Computed values

According to MACE-MPA-0 (machine-learned potential), ordered SrBiO2Br0.5Cl0.5 in Pm has an elastic Debye temperature θD of 198.5 K.
According to TASK, a (100) film of WMo (about 8 Å thick, with Ta for the outermost Mo) has a density of states within about 0.2 eV of the Fermi energy of 0.670 states/eV per atom.
According to MS-B86bl, the Ge_Ir^{×} defect (6-fold site) in Ti4Ir7Ge6 in Im-3m (relative to the pure elements, supercell of 34 atoms) (remark: doubtful: it includes the strain energy of another functional's geometry) has a formation energy E_f of 4.68 eV.
At the PBEsol level, the Ni_Zn^{×} defect in Ni6Zn2C in Fm-3m (relative to the pure elements, supercell of 36 atoms) shows a formation energy E_f of 1.47 eV.
According to PBEsol, the Zr_Nb defect in Ti4NbAl11 in P4mm (1 out of 4) has a density of states within about 0.4 eV of the Fermi energy of 0.440 states/eV per atom.
At the HSE06 level, the Ge_As defect in Ba2Ca2As2O in I4/mmm (1 out of 10) shows a substitution energy of 2.58 eV.
According to r2SCAN, the Te_S defect in Cu2ZnAsS4 in I-42m (1 out of 16) has a lattice parameter a of 5.369 angstrom, a cell parameter along the c axis of 10.95 angstrom, an average distance from the dopant site to its 4 nearest neighbors of 2.602 angstrom and a per-atom volume change ΔV/V0 of 2.154 %.
At the PBEsol level, a (10-10)-oriented Mg2RhSi surface in P63/mmc (7.2 Å thick layer) shows a surface formation energy of 1.73 J/m2.
According to PET-OMat-S (machine-learned potential), Sc2RuCo in P4/mmm has a bulk modulus of 123 GPa.
According to PBEsol, Ca2Nb4IrPt3 in Amm2 has a formation energy from the elements of -0.35 eV atom⁻¹.
At the vdW-DF-cx level, Pb6S2Te3Se in Cm (remark: doubtful) shows a hole eff. mass (directional harmonic avg.) of 0.111 m0.
According to PET-MAD-S 1.6 (machine-learned potential), the Cl_S defect in palladium monosulfide in P-3m1 (1-in-18 doping, with +2% equibiaxial strain parallel to (0001)) has a substitution energy of -0.03 eV.
In experiments on Cu3N (Pm-3m), the optical gap is 1.92 eV (anti-ReO3, UV-vis absorption). At the PBE0 level, cubic tricopper nitride shows a calculated widest gap in the density of states around EF of 1.626 eV and a calculated ε(lowest unoccupied) − ε(highest occupied) of 1.626 eV.
At the MACE-MPA-0 (machine-learned potential) level, a (110)-oriented MnRuCoSn surface in F-43m (4.3 Å thick layer) shows a surface formation energy of 1.44 J/m2.
According to vdW-DF-cx, Re substituting for Zr (3-fold site) in hexagonal ZrO in P-62m (1 in 18) has a density of states within about 0.4 eV of the Fermi energy of 0.255 states/eV per atom.
At the r2SCAN level, Pd2AgB in R3m shows a lattice parameter a of 3.100 angstrom and a cell parameter along the c axis of 20.35 angstrom.
According to HSE06, a (101)-oriented V8Ru surface in I4/mmm (11.2 Å thick layer) has a density of states within about 0.2 eV of the Fermi energy of 0.877 states/eV per atom.
At the r2SCAN level, ZrTiWTe6 in P312 shows a density of states within about 0.4 eV of the Fermi energy of 0.579 states/eV per atom.
At the BEEF-vdW level, YSc2Pd3 in P4/mmm (remark: doubtful: it includes the strain energy of another functional's geometry) shows a formation energy from the elements of -0.86 eV atom⁻¹.
At the HSE06 level, a (10-10)-oriented Rh2Ni surface in P-3m1 (4.6 Å thick layer) shows a density of states within about 0.2 eV of the Fermi energy of 0.486 states/eV per atom, a spin polarization near EF of -25.29 % and a maximum site-projected spin moment of 1.235 μB.
At the r2SCAN+D3(BJ)+SOC level, a (101)-oriented La9Ga4 surface in I4/m (9.3 Å thick layer) shows an electron work function of 2.50 eV.
At the LDA level, the Ga_Ge defect (site 2 of 3) in ZrNi6Ge6 in P-31m (1 out of 18) shows a density of states within about 0.4 eV of the Fermi energy of 0.646 states/eV per atom.
According to v2-sregTM, the Cr_Nb defect in 2H-niobium(IV) selenide (1 out of 8) has a density of states within about 0.4 eV of the Fermi energy of 0.572 states/eV per atom, a spin polarization near EF of -11.86 %, a net spin magnetization integrated over the cell of 2.691 μB and a maximum site-projected spin moment of 2.429 μB.
According to HSE06, an atomically thin sheet of WMo2O8 (remark: doubtful) has an electron work function of 5.79 eV.
At the SCAN+rVV10 level, the Vac_Ag^{×} defect in AgSn4 in C2/m (Sn-rich limit, 30-atom supercell) (remark: doubtful: it includes the strain energy of another functional's geometry) shows a formation energy E_f of 0.60 eV.
According to r2SCAN, the Vac_Ti^{×} defect in ScTi2PtN in I4/mcm (30 atoms/cell) has a density of states within about 0.4 eV of the Fermi energy of 0.633 states/eV per atom.
At the PET-MAD-S 1.6 (machine-learned potential) level, Sr2CuGa in R3m shows a wavenumber of the lowest-lying optical phonon at the Brillouin zone centre (negative if imaginary) of 80.54 cm⁻¹.
At the HSE06 level, the Vac_In^{×} defect (site 2 of 3) in In3Al2N3As2 in Cm (30 atoms/cell) shows a density of states within about 0.4 eV of the Fermi energy of 0.231 states/eV per atom.
According to PBEsol, the Ge_Si defect in Pd13Si2 in P-1 (1 out of 4) has a substitution energy of 0.65 eV.
At the HSEsol+SOC level, a (110)-oriented Zr2Pt2GaBi surface in I-42d (6.7 Å thick layer) shows an electron work function of 4.05 eV.
According to HSE06, a (110)-oriented sodium nickel dioxide surface in P21/c (11.7 Å thick layer) has an E_vac − E_VBM of 5.05 eV.
At the r2SCAN level, a (010)-oriented dichromium boride surface in Fddd (5.5 Å thick layer) shows a surface formation energy of 3.75 J/m2.